Simulation summary

Within transition-state theory on rev-vdW-DF2//r2SCAN+rVV10, the reaction O-H* + Ru(EtCp)2 → O-Ru(EtCp)* + EtCpH (Ru(EtCp)2 = bis(ethylcyclopentadienyl)ruthenium) at a full inhibitor layer of bis(dimethylamino)dimethylsilane (bound by SiMe2(NMe2)2 + H* → SiC4H12N* + C2H7N; 0.7 per nm²) on methyl-terminated amorphous SiO2 with residual OH (2.8 Si-CH3 and 1.4 OH per nm²), a model of SiOCH (1.45 nm² cell, gas at 10 Pa) (remark: not checked against measurements; one patch of a glass that a learned potential made; the slab may have a lower form; with estimated vibrations) is found to have an Arrhenius activation energy of the gaseous product's desorption step, 250 °C of 1.32 eV and a lg(k_des/s⁻¹) for gaseous product desorption, T = 250 °C of 6.5.